Simulation summary

HSE run on tetragonal CuY5Te4(110) surface (I4/m), 13.4 Å thick finished: WF = 3.4 eV
r2SCAN+D3(BJ) run on tetragonal NbRuO4(100) surface (P-42_1m), 7.2 Å thick finished: WF = 6.3 eV
HISS run on Au6CuIn2 (P42/mnm), (001) surface, 8.0 Å film finished: WF = 4.5 eV
HSEsol run on CsCl-type UAs(110) surface, 7.3 Å thick finished: WF = 3.9 eV